| Compound | Space group | Theory | Remark | Energy of mixing from Na2CO3 and Li2CO3 in the C2/m structure [meV/atom] |
|---|---|---|---|---|
| NaLiCO3 | C2/m | r2SCAN | doubtful: the cell and its end members may not have kept one structure | 56.58 |